pentane-2,4-dionate on the Mo(110) surface, 1.75 nm² cell, acac: acetylacetonate by r²SCAN+rVV10//rev-vdW-DF2 (remark: not checked against measurements; a forced packing, past saturation) => adsorbate formation energy, averaged over all adsorbates at 3.4/nm², with respect to CH4(g), H2O(g) and H2(g) 3.30 eV, adsorbate formation energy, averaged over all adsorbates at 4.0/nm², with respect to CH4(g), H2O(g) and H2(g) 3.83 eV, adsorbate formation energy, averaged over all adsorbates at 4.6/nm², with respect to CH4(g), H2O(g) and H2(g) 4.39 eV